Computed values

DFT (r2SCAN) run on TiCo5Ga2 (#139) finished: cell volume per atom = 12 Å3/atom
DFT (r2SCAN) run on LaHf2Co2 (#139) finished: cell volume per atom = 20 Å3/atom